Calculated properties

formula & symmetry & case & experiment & functional & result \\
\hline
hexagonal CsScTe₂ & P6₃/mmc, hexagonal & - & - & DFT (PBEsol) & volumetric mass density 5.214 g/cm3; ⟨dNN⟩ 3.130 angstrom; cell parameter a 4.283 angstrom; unit-cell parameter c 17.37 angstrom; mean bond length between the Cs site and its 6 nearest neighbours 3.700 angstrom \\
tetragonal ordered Sc₂Sn₀.₅Si₀.₅S & I-4m2, tetragonal & - & - & DFT (PBEsol) & volumetric mass density 4.122 g/cm3; ⟨dNN⟩ 2.622 angstrom; cell parameter a 5.424 angstrom; unit-cell parameter c 10.70 angstrom; mean bond length between the Sc site and its 6 nearest neighbours 2.701 angstrom \\
face-centered cubic Rh & - & +2% biaxial strain in the (110) plane & unstrained Rh (Fm-3m): density 12.42 g/cm³ (293 K, X-ray) & r2SCAN meta-GGA & volumetric mass density 12.11 g/cm3; ⟨dNN⟩ 2.658 angstrom; shortest bond length from Rh to its first coordination sphere 2.658 angstrom; first-shell Rh bond distance (max.) 2.740 angstrom; strain component in the direction normal to (110) -1.068 % \\
full-Heusler Co₂GeMn & - & +1.6% biaxial strain in the (001) plane & - & r2SCAN meta-GGA & volumetric mass density 8.734 g/cm3; ⟨dNN⟩ 2.475 angstrom; shortest bond length from Ge to its first coordination sphere 2.475 angstrom; first-shell Ge bond distance (max.) 2.475 angstrom; strain component in the direction normal to (001) -1.664 % \\